First-principles data

When amorphous Te41Se28Ge25Si6 is calculated with r²SCAN with HSE06's shift (remark: a learned potential made the glass), the n at 1550 nm is 3.348.

When amorphous Se57As36In7 is calculated with r²SCAN with HSE06's shift (remark: a learned potential made the glass), the n at 1550 nm is 2.874.

We ran r²SCAN with HSE06's shift on amorphous Te86Sn8Ge6 (remark: a learned potential made the glass) and found that its n at 1550 nm is 5.040.

When amorphous Se47S22Ge20Ag11 is calculated with r²SCAN with HSE06's shift (remark: a learned potential made the glass), the n at 1550 nm is 2.670.

We ran r²SCAN with HSE06's shift on amorphous Te62Ge22Se16 (remark: a learned potential made the glass) and found that its n at 1550 nm is 4.137.

When amorphous Ge36Si27Te21Se16 is calculated with r²SCAN with HSE06's shift (remark: a learned potential made the glass), the n at 1550 nm is 3.895.

When amorphous As14Ge11Se48Te27 is calculated with r²SCAN with HSE06's shift (remark: a learned potential made the glass), the n at 1550 nm is 3.084.

We ran r²SCAN with HSE06's shift on amorphous Te58As36Ga6 (remark: a learned potential made the glass) and found that its n at 1550 nm is 4.310.

We ran r²SCAN with HSE06's shift on amorphous Ge49Se22Te22Sb7 (remark: a learned potential made the glass) and found that its n at 1550 nm is 4.295.

When amorphous Te38Ge31Sb23As8 is calculated with r²SCAN with HSE06's shift (remark: a learned potential made the glass), the n at 1550 nm is 5.091.

When amorphous In6Te76Se18 is calculated with r²SCAN with HSE06's shift (remark: a learned potential made the glass), the n at 1550 nm is 4.735.

When amorphous As39Te32Si29 is calculated with r²SCAN with HSE06's shift (remark: a learned potential made the glass), the n at 1550 nm is 3.444.